crystal, space group, functional, result
ilmenite cadmium metastannate, -, r²SCAN, shortest Sn–O distance 2.05 Å; shortest Cd–O distance 2.23 Å
AgTeS, "P1, no. 1", r2SCAN+rVV10, shortest Te–S distance 2.43 Å; shortest Ag–S distance 2.62 Å